Calculated properties

We ran r²SCAN-D4/SMD//B3LYP-D4 on the GeH(GeH3)(SiH3)-GeH3/H2O etch reaction (SiGe cluster model, Ge-Ge bond breaking, aqueous) (3 further explicit waters, in pure water, direct path with no adduct) (remark: this method missed its lab check) and found that its Gibbs energy of the reactant complex relative to the separated reactants (25 °C) is 19.3 kJ/mol, its Gibbs energy of the first transition state relative to the separated reactants (2 Ge-O bonds form and Ge-Ge breaks, 25 °C) is 179.2 kJ/mol, its Gibbs energy of the intermediate relative to the separated reactants (with the bond broken and a new group on the center, 25 °C) is 170.8 kJ/mol and its Gibbs energy of the product complex relative to the separated reactants (25 °C) is 48.0 kJ/mol.
When the wet-chemical step in which aqueous OH⁻ breaks the Si-F bond on post-halogen-etch silicon (modeled as the cluster Si(SiH3)3-F) (4 further explicit waters, etchant at 1 mol/L, associative path) is calculated with ωB97M-V/SMD//B3LYP-D4 (remark: this method missed its lab check), the Gibbs energy of the reactant complex relative to the separated reactants (25 °C) is 14.2 kJ/mol, the Gibbs energy of the intermediate relative to the separated reactants (adduct, 25 °C) is -22.6 kJ/mol, the Gibbs energy of the second transition state relative to the separated reactants (Si-F breaks, 25 °C) is -3.0 kJ/mol and the Gibbs energy of the product complex relative to the separated reactants (25 °C) is -35.8 kJ/mol.
We ran r²SCAN-D4/SMD//B3LYP-D4 on the Si–N bond-breaking reaction between HF and Si(NH2)(OH)2-NH2 (silicon nitride in the cluster approximation) under aqueous conditions (3 further explicit waters, etchant at 1 mol/L, associative path) (remark: this method missed its lab check) and found that its Gibbs energy of the reactant complex relative to the separated reactants (25 °C) is -23.4 kJ/mol, its Gibbs energy of the first transition state relative to the separated reactants (Si-F forms, 25 °C) is 2.9 kJ/mol, its Gibbs energy of the intermediate relative to the separated reactants (adduct, 25 °C) is -50.7 kJ/mol, its Gibbs energy of the second transition state relative to the separated reactants (Si-N breaks, 25 °C) is -33.2 kJ/mol and its Gibbs energy of the product complex relative to the separated reactants (25 °C) is -96.3 kJ/mol.
When the aqueous cleavage of the Ga-O bond of Ga(OH)2(H2O)-OZn(OH)(H2O)2 (a cluster model of an oxide of In, Ga, Zn or Sn, such as IGZO or ITO) by HF with H3O⁺ (3 further explicit waters, etchant at 1 mol/L, its parts already together, a path on which the metal first binds the new group) is calculated with PBE0-D3(BJ)/SMD//B3LYP-D4 (remark: this method missed its lab check; includes the metal's uptake of water; the metal may hold too few waters; forms with a further bridge, which can be much lower, were left out), the Gibbs energy of the reactant complex relative to the separated reactants (25 °C) is -67.1 kJ/mol, the Gibbs energy of the first transition state relative to the separated reactants (Ga-F forms, 25 °C) is -33.8 kJ/mol, the Gibbs energy of the intermediate relative to the separated reactants (with the bond whole and a new group other than water on the metal, 25 °C) is -84.8 kJ/mol, the Gibbs energy of the second transition state relative to the separated reactants (Ga-O breaks and H transfer, 25 °C) is -27.2 kJ/mol and the Gibbs energy of the product complex relative to the separated reactants (25 °C) is -77.8 kJ/mol.